Computed values

Crystal & Case & Theory & Remark & E_ads of the molecule (negative = bound) [eV] \\
\hline
amorphous Si3N4 with 4.3 NH2 and 4.3 NH per 100 Å² of surface & Mo(C6H6)2 adsorbed on a full inhibitor layer of acetylacetone (enol) (bound by Hacac + NH2* → C5H7O2* + NH3; 3.4 per nm²), 1.16 nm² supercell & HSE06-D3(BJ)//r2SCAN+rVV10 & not checked against measurements; a structure isn't fully relaxed; one patch of a glass that a learned potential made; the slab has a lower form & -0.63 \\
clean Ru(0001) surface & tetrakis(dimethylamido)hafnium adsorbed on a full inhibitor layer of 1-octanethiol (bound by OctSH → C8H17S* + ½ H2; 5.7 per nm²), less one molecule per cell,, 1.57 nm² supercell & rev-vdW-DF2//r2SCAN+rVV10 & not checked against measurements; the reference layer relaxed to a lower form & -0.55 \\
chlorinated (-111) face of monoclinic-phase HfO2 with 2.3 singly coordinated and 6.9 bridging Cl ligands per nm² & tricarbonyl(2,3-dimethylbutadiene)ruthenium adsorbed, 1.31 nm² supercell & HSE06-D3(BJ)//r2SCAN+rVV10 & not checked against measurements; includes the strain of a crowded layer & -0.74 \\
clean W(110) surface & WCl5 adsorbed on a full inhibitor layer of aniline (bound by aniline → C6H6N* + ½ H2; 2.7 per nm²), less one molecule per cell,, 1.48 nm² supercell & rev-vdW-DF2//r2SCAN+rVV10 & not checked against measurements & -4.63 \\
bare TiN(100) & dicarbonyl(cyclopentadienyl)(ethyl)ruthenium adsorbed, 1.16 nm² cell & optB88-vdW//r2SCAN+rVV10 & not checked against measurements & -1.52 \\
amorphous SiO2 with 4.1 OH per nm² & HfCl4 adsorbed on a full inhibitor layer of (tert-butyl)(dimethylamino)dimethylsilane (bound by SiMe2(tBu)(NMe2) + H* → SiC6H15* + C2H7N; 2.1 per nm²), less one molecule per cell,, 1.45 nm² cell & HSE06-D3(BJ)//r2SCAN+rVV10 & not checked against measurements; one patch of a glass that a learned potential made; the slab has a lower form & -1.26 \\
a-Ta2O5 (4.7 OH/nm²) bearing O-MoOF3* from O-H* + MoOF4 → O-MoOF3* + HF & H2 adsorbed, 1.27 nm² supercell & rev-vdW-DF2//r2SCAN+rVV10 & not checked against measurements; one patch of a glass that a learned potential made; the precursor's own reaction is doubtful; the slab has a lower form & -0.07 \\
hydroxylated monoclinic ZrO2(-111), with 4.5 bridging OH per nm², carrying the product of Ru(dmbd)(CO)3 → Ru(dmbd)(CO)2* + CO & H2 adsorbed, 1.33 nm² cell & ωB97M-V//r2SCAN+rVV10 & not checked against measurements & -0.22 \\
bare Mo(110) & diethylzinc adsorbed on a full inhibitor layer of butanethiol (bound by BuSH → C4H9S* + ½ H2; 5.9 per nm²), less one molecule per cell,, 1.54 nm² cell & r2SCAN+rVV10 & not checked against measurements & -0.37 \\
amorphous MoO3 with 4.1 OH per nm² (a model of molybdenum's native oxide) & HfCl4 adsorbed on a full inhibitor layer of ethanol (bound by EtOH + OH* → C2H5O* + H2O; 3.4 per nm²), less one molecule per cell,, 1.46 nm² cell & HSE06-D3(BJ)//r2SCAN+rVV10 & not checked against measurements; one patch of a glass that a learned potential made & -1.40 \\
clean Cu(111) surface & HfCl4 adsorbed on a full inhibitor layer of phenol (bound by phenol → C6H5O* + ½ H2; 4.7 per nm²), less one molecule per cell,, 1.48 nm² supercell & optB88-vdW//r2SCAN+rVV10 & not checked against measurements; the inhibitors move aside, over an unknown barrier & -0.65 \\
amorphous Al2O3 with 7.2 OH per nm² & MoCl5 adsorbed on a full inhibitor layer of phenylphosphonic acid (bound by PhPO3H2 + OH* → PC6H6O3* + H2O; 3.6 per nm²), less one molecule per cell,, 1.11 nm² cell & HSE06-D3(BJ)//r2SCAN+rVV10 & not checked against measurements; one patch of a glass that a learned potential made; the reference layer relaxed to a lower form; the slab has a lower form & -1.26 \\
clean Ir(111) surface & HfCl4 adsorbed on a full inhibitor layer of aniline (bound by aniline → aniline*; 1.3 per nm²), 1.59 nm² supercell & rev-vdW-DF2//r2SCAN+rVV10 & not checked against measurements & -2.45 \\
4H-SiC(0001), with one H on each top Si atom & tricarbonyl(2,3-dimethylbutadiene)ruthenium adsorbed, 0.98 nm² cell & HSE06-D3(BJ)//r2SCAN+rVV10 & not checked against measurements; on the hexagonally stacked one of this polytype's two terraces & -0.58 \\
clean Pt(111) surface & tris(acetylacetonato)ruthenium adsorbed, 1.67 nm² supercell & RPBE//r2SCAN+rVV10 & not checked against measurements; its electronic state is in doubt; the adsorbed molecule has a nearly broken bond & 1.84 \\
disordered RuO2 layer on Ru(0001), with 3.8 OH per nm² (a model of ruthenium's native oxide), carrying the product of O-H* + RuO4 → O-RuO3(OH)* & H2 adsorbed, 1.57 nm² supercell & optB88-vdW//r2SCAN+rVV10 & not checked against measurements; its electronic state is in doubt; one patch of a glass that a learned potential made; the reference surface relaxed to a lower form & 0.01 \\